Calculated properties

- Hg₁₉Cs₅ in I4/m, #87, r2SCAN-relaxed structure: LAK + Boltzmann transport with a constant mean free path (remark: the same calculation in r2SCAN missed its lab check) ordinary weak-field Hall coefficient at 295 K (negative if electron-like) (field along a) -22.5 ×10⁻¹⁰ m³/C, ordinary weak-field Hall coefficient at 295 K (negative if electron-like) (field along c) -19.1 ×10⁻¹⁰ m³/C, ordinary weak-field Hall coefficient at 295 K (negative if electron-like) (averaged over directions) -21.4 ×10⁻¹⁰ m³/C
- Q³ α-cristobalite SiO₂(101) surface (4.9 SiOH nm⁻²), band of the rock of CH3 bonded to C (mixed with the rock of CH2 bonded to C and N; the 3rd highest in wavenumber of 3 such; one mode per cell) at the reacting site after the step O-H* + Hf(NEtMe)4 → O-Hf(NEtMe)3* + HNEtMe, cell covering 1.6 square nanometres: rev-vdW-DF2 (remark: not checked against measurements; the product may have lower forms) infrared intensity (per cell, field normal to the surface) 0.4 km/mol
- amorphous indium gallium zinc oxide with an atomic ratio of In:Ga:Zn = 2:3:1, In atom (with a share of the trapped electrons; neighbours O at 2.13, 2.20, 2.21 and 2.32 Å; nearest metal Ga at 2.70 Å; 2.87 Å from the defect) at interstitial H (charge -1; as a hydroxyl; nearest metals Zn at 2.5 Å, Ga at 2.6 Å, In at 2.8 Å, In at 2.9 Å and In at 3.0 Å): r²SCAN (remark: not checked against measurements; a learned potential made the glass; metals trap two of the electrons, and in HSE06 such forms are almost never as stable as charge +1; includes a lasting rearrangement of the glass; without the cell's charged background, about 0.2 eV higher per unit of positive charge; with the core hole its sign may differ) initial-state In 1s binding-energy shift (relative to its element's mean in the defect-free film) 0.00 eV, initial-state In 1s binding-energy shift (relative to the same atom without the defect) -0.29 eV
- unsupported (101) nanosheet comprising 6 cationic layers of orthorhombic Pca21-ZrO₂, polarization along c, 1 OH⁻ adsorbed on the positive surface and 1 H⁺ on the negative surface per 37 Å² cell: one-shot HSE06 on r²SCAN+rVV10 orbitals and geometries (remark: not checked against measurements; sensitive to the arrangement of H; the k-mesh can miss a band edge) electron affinity (from the bulk band edge, polarization's positive face) 1.40 eV, electron affinity (from the bulk band edge, polarization's negative face) 1.41 eV
- BO_ads → B_ads + O_ads on CoSi(100), Co/Si-terminated: rev-vdW-DF2 B-O distance in the transition state (breaking bond) 2.28 Å, magnitude of the transition state's imaginary frequency (rigid slab) 189 cm-1, net Bader charge on the adsorbate in the transition state -1.41 e, zero-point correction to the forward barrier -0.05 eV
- gas-phase reaction GeH3Ph → GeH2 + C6H6: CCSD(T)//PBE0-D3(BJ) (remark: not checked against measurements) activation enthalpy at 298 K (one step) 234.2 kJ/mol
- 4H-SiC(0001̄) with single-bilayer steps and hydrogen passivation everywhere but the reaction site, reaction SiH3CH3(g) → SiH2CH3* + H* (dissociative adsorption; SiH2CH3 goes to the C atom and H to the Si atom) at an atom of a step's edge and a top atom bonded to it (bare Si and bare C), cell cross-section 2.62 nm² parallel to the surface: ωB97M-V//r²SCAN+rVV10 (remark: not checked against measurements) adsorption energy before reaction (negative if bound) -0.55 eV, reaction energy (from the separated reactants to the product) -3.33 eV
- clean Si(001)-(2×1) with its surface layer replaced by As, neutral Ge atom on Si's site, cell cross-section 2.36 nm² parallel to the surface: rev-vdW-DF2//r²SCAN+rVV10 (remark: r2SCAN+rVV10 missed its lab check) segregation energy from the ninth atomic layer to the second atomic layer (negative if favourable) -0.05 eV, segregation energy from the ninth atomic layer to the third atomic layer (between the dimer rows) (negative if favourable) -0.07 eV, segregation energy from the ninth atomic layer to the third atomic layer (under a dimer row) (negative if favourable) 0.06 eV, segregation energy from the ninth atomic layer to the fourth atomic layer (between the dimer rows) (negative if favourable) -0.06 eV, segregation energy from the ninth atomic layer to the fourth atomic layer (under a dimer row) (negative if favourable) 0.04 eV, segregation energy from the ninth atomic layer to the sixth atomic layer (negative if favourable) 0.00 eV